Computed values

Formula  Space group  System  Functional  Remark  Formation enthalpy [eV/atom]
NbW₃Se₈ (niobium tungsten selenide)  #44  -  r²SCAN+D3(BJ)  -  -0.7
Cs2MgClI3  Immm  -  BEEF-vdW  -  -1.7
Ba₃IrO₆ (barium iridium oxide)  #12  -  MACE-MPA-0 (machine-learned potential)  -  -2.1
MgCo₂AsP  #42  ordered variant in Fmm2  HSE06  doubtful: it includes the strain energy of another functional's geometry  -0.3
Mo-Ru-Pt-Ni compound Mo₄RuPt₂Ni  #38  -  MACE-MPA-0 (machine-learned potential)  -  -0.1
CeCu₂Si₂ (cerium copper silicide)  #139  -  HSE06  doubtful: the cells may be in different spin or electronic states, so their differences needn't come from the stated change  -0.6
Ag-In compound Ag₈In₃  #12  -  LDA  doubtful: it includes the strain energy of another functional's geometry  0.0
Zn₂SnPbAs₂Sb₂  #40  -  r2SCAN  -  -0.1
C6H9N3Te2  P21  -  LDA  doubtful: it includes the strain energy of another functional's geometry  -0.1
Ni-In-Sn compound Ni₄In₃Sn₃  #13  -  PBEsol  -  -0.2
Sc2LiGa2  P4/mbm  -  SevenNet-l3i5 (machine-learned potential)  doubtful: it relaxed to a cell whose proportions differ from the given one's by over 8%  -0.4
CrTiF₅ (chromium titanium fluoride)  #71  -  TM  doubtful: it includes the strain energy of another functional's geometry  -2.8
Pb₂ZrSnO₆ (lead zirconium tin oxide)  #6  -  LDA  doubtful: it includes the strain energy of another functional's geometry  -2.3
Hf₄NbC₃N₂  #166  -  OFR2  doubtful: it includes the strain energy of another functional's geometry  -1.5
Sc-Ir-Cu compound Sc₄IrCu₃  #123  -  AM05  -  -0.4
CaZnCdSeO₆  #146  -  HSE06  -  -1.4